Computed values

* Ga vacancy near the interface between Al2O3 and Ga-terminated GaAs(001), site 6.1 Å inside GaAs from interface 1, where the upper (001) face of GaAs, terminated by cations, meets Al2O3, with 4 As nearest neighbours: HSE06 hybrid DFT (remark: one site in one model; a metastable level; the defect moves or rebonds away from this site; not converged with the cell's size; this method missed its lab check) Fermi level position above the GaAs VBM where the stable charge state changes between +1 and 0 0.94 eV, EC − Et (+1/0, GaAs) 0.31 eV, +1/0 CTL referenced to the VBM of amorphous Al2O3 3.67 eV, Ec − E(+1/0), amorphous Al2O3 1.76 eV